{"formula": "trigonal Hf3S3Te2Se", "sg": "P31m, no. 157", "xc": "optB88-vdW", "remark": "doubtful: it includes the strain energy of another functional's geometry", "E_form [eV/atom]": -1.46}